Computed values

[r2SCAN] MnIrAs (F-43m): lead of parallel spins with both orders on one structure = 57.9 meV per magnetic atom, change of the lead of parallel spins for each 1% more volume = -4.52 meV per magnetic atom, excess volume of parallel spins over the opposed order = -0.92 %, size of the moments with parallel spins over that in the opposed order = 1.02
[r2SCAN] MnNiSi (Pnma): lead of parallel spins with both orders on one structure = 56.8 meV per magnetic atom, change of the lead of parallel spins for each 1% more volume = -2.46 meV per magnetic atom, excess volume of parallel spins over the opposed order = -0.71 %, size of the moments with parallel spins over that in the opposed order = 0.99